MACE-MPA-0 (machine-learned potential) gives a neutral phosphorus-site vacancy (site 1 of 2) in Al5P3Sb2 (Imm2, no. 44) (50-atom simulation cell, with respect to the elemental phases) (remark: doubtful) a formation energy E_f of 3.00 eV.
r2SCAN meta-GGA gives AgIn2Te3I (Cm, no. 8) a formation energy from the elements of -0.47 eV/atom.
HSE06 hybrid DFT predicts that a tellurium-on-zinc substitution in gahnite (zinc aluminate) (site fraction 1/8) has a cell length a of 8.164 Å, an average distance from the dopant site to its 4 nearest neighbors of 2.218 Å and a ΔV_atom/V_atom of 3.114 %.
HSE06 hybrid DFT gives CoPdPt3Ni4 (Fmm2, no. 42) a magnetic moment per atom of 0.81 μ_B/atom.